Task: estimate the HSE06@PBE result for LiI in I4/mmm.
Answer: computed Eg 4.87 eV
In experiments on LiI (rock salt, Fm-3m), the band gap is 6.1 eV (mostly low-temperature values).

Q: What does LAK give for AuCuSn2 in Pmma?
A: The DOS within ~0.2 eV of EF is 0.322 states/eV per atom.

Q: What does PBE give for orthorhombic Mo2WNi in #35 (-0.8% uniaxial strain along [100])?
A: The V/N is 14.7 Å3/atom.

Q: What does MS2 give for trigonal GeSi5C6 in #156 (on the lattice of SnSi5C6)?
A: The computed Eg is 2.05 eV.